Task: estimate the DFT-LDA result for TiNbCrN3 (P-3m1).
Answer: calculated bandgap 0.0 eV

Task: estimate the PBE0@PBE result for ordered Ga0.5Al0.5N (P3m1).
Answer: calculated bandgap 5.1 eV

Q: What does DFT (PBE) give for YTaSiGe (Pmc2_1) (1 + 1 superlattice)?
A: The calculated bandgap is 0.0 eV.

Q: What does DFT-LDA give for Ru4CuNi (P-3m1) (1 + 1 superlattice)?
A: The calculated bandgap is 0.0 eV.

Task: estimate the HSE06@PBE result for a freestanding sheet of GaS (two layers, turned 180°, S over Ga).
Answer: calculated bandgap 2.8 eV

Q: What does HSE06 hybrid DFT give for a sheet of WSSe (two layers, parallel, S over a hollow)?
A: The calculated bandgap is 1.5 eV.

Q: What does HSE06@PBE give for ordered Cd0.5Zn0.5S (P-4m2)?
A: The calculated bandgap is 2.3 eV.

Task: estimate the DFT (PBEsol) result for Hf2SiGeO8 (Cmmm) (2 + 2 superlattice).
Answer: calculated bandgap 1.5 eV

Task: estimate the r2SCAN meta-GGA result for Re3Ga (I4/mmm).
Answer: calculated bandgap 0.0 eV

Task: estimate the PBE0 result for HgZnSe2 (R3m).
Answer: calculated bandgap 1.0 eV

Task: estimate the GW (G0W0@PBEsol) result for ordered SnS0.25Se0.25Te0.5 (Pm).
Answer: calculated bandgap 0.6 eV

Task: estimate the HSE03 result for a freestanding sheet of GeSSe.
Answer: calculated bandgap 0.6 eV

Task: estimate the rev-vdW-DF2 result for Au2AlPbO4 (P-3m1) (1 + 1 superlattice).
Answer: calculated bandgap 0.0 eV

Task: estimate the DFT-LDA result for SnCdSeS (R3m) (1 + 1 superlattice).
Answer: calculated bandgap 0.0 eV

Task: estimate the HSE06 hybrid DFT result for a sheet of BiSbSe3.
Answer: calculated bandgap 1.2 eV

Q: What does r2SCAN+D4 give for a sheet of Al2SeS?
A: The calculated bandgap is 2.4 eV.

Task: estimate the HSE06@PBE result for ordered NaBiS1.5Se0.5 (Imm2).
Answer: calculated bandgap 1.1 eV

Q: What does r2SCAN meta-GGA give for rock-salt BaSe (Fm-3m)?
A: The calculated bandgap is 2.2 eV.
Experiment gives it a band gap of 3.42 eV (NaCl type, single crystal, 2 K, indirect, X conduction band to Γ valence band).

Task: estimate the DFT (PBEsol) result for AgAlSeS (P-4) (2 + 2 superlattice).
Answer: calculated bandgap 1.5 eV

Task: estimate the SCAN result for a freestanding sheet of BSb.
Answer: calculated bandgap 0.5 eV

Task: estimate the GW (G0W0@PBE) result for AlBN2 (P3m1).
Answer: calculated bandgap 5.6 eV

Task: estimate the GW (G0W0@PBE) result for ordered W0.5Mo0.5SeTe (P3m1).
Answer: calculated bandgap 1.1 eV

Task: estimate the DFT-LDA result for a freestanding sheet of ordered GaSe0.5S0.5 (two layers, turned 180°, S over Ga).
Answer: calculated bandgap 1.5 eV

Task: estimate the PBE0@PBE result for ordered Zn0.5Hg0.5HfO3 (R-3) (2 + 2 superlattice).
Answer: calculated bandgap 4.2 eV